TmCuAl (P-62m) by r²SCAN → ΔEf -0.52 eV atom⁻¹
Mg2BN2F (Imm2) by r²SCAN → shear elastic modulus 27 GPa, Young's modulus 73 GPa